DFT (PBE) gives the (11-20) surface of PbCdSTe (space group R3m) (4.3 Å film) a surface energy of 0.08 J m⁻².

PET-OMat-S (machine-learned potential) gives the ordered PdGe0.5Si0.5 (010) surface (space group Pmc21, No. 26) (6.2 Å film) a surface energy of 1.32 J m⁻².

PBE+D3 gives the (100) surface of InGaAlSb3 (space group Imm2) (11.1 Å film) (remark: doubtful: it includes the strain energy of another functional's geometry) a surface energy of 0.60 J m⁻².

DFT (PBEsol) gives a (110)-oriented surface of Ti-Ru-Ni-Al compound TiRuNiAl (space group P4mm, No. 99) (6.4 Å film) a surface energy of 2.14 J m⁻².